Computed values

| formula | symmetry | case | method | result |
|---|---|---|---|---|
| HfTaSe2Te2 | P2/m | Lu substituting for Hf, 1 in 4 | rVV10 | substitution energy -0.75 eV |
| MgIn2SnO6 | R3 | neutral Xe interstitial, 40-atom cell | PBEsol | calculated widest gap near the Fermi level 1.373 eV; calculated gap between filled and empty levels 1.373 eV |
| MgYPd₂ | P4/mmm, tetragonal | neutral magnesium vacancy, 32-atom cell, from the pure elements | r2SCAN | formation energy 1.96 eV |
| Sc₂SiSe | R-3m, rhombohedral | (11-20) surface, 5.7 Å film | PBEsol | work function 3.94 eV |
| In₈Ga₄Sb₉P₃ | Fmm2, orthorhombic | - | PET-OMAD-S (machine-learned potential) | volume 30.0 Å³ per atom |
| Sn₂SiN₄ | Imma, orthorhombic | - | PBEsol | Vickers hardness (empirical estimate) 18.25 GPa; longitudinal speed of sound in a polycrystal 7.428 km/s; transverse speed of sound in a polycrystal 4.266 km/s; elastic Debye temperature 625.2 K |
| Mg₂BiPO₆ | Cmcm, orthorhombic | sulfur dopant on an oxygen site (4-fold site), 1 in 24 | AK13 | calculated widest gap near the Fermi level 4.029 eV; calculated gap between filled and empty levels 4.029 eV |
| SrCa2Zn3 | P4/mmm | (110) surface, 10.4 Å film | r2SCAN+rVV10 | calculated band gap 0.00 eV |